First-principles data

wurtzite AlN (P63mc), interstitial C, charge +1, spin 1/2, about Cs symmetry, nucleus: Al with 4 N at 1.84 to 1.91 Å, 1.91 Å from the atom with the most spin by HSE06 (remark: the isotropic part lacks core polarization) => a_iso(²⁷Al) -9.05 MHz, axial hyperfine coupling constant b of ²⁷Al with A∥ = a + 2b 0.76 MHz
sapphire (aluminum oxide), Sb substitutional on Al (Sb(Al)), charge +1, spin 1/2, about C3 symmetry, nucleus: Al with 6 O at 1.81 to 1.98 Å, 2.93 Å from the atom with the most spin, mean of 3 alike by HSE06 (remark: this charge is never the stable one; the isotropic part lacks core polarization) => a_iso(²⁷Al) -3.89 MHz, axial hyperfine coupling constant b of ²⁷Al with A∥ = a + 2b 0.37 MHz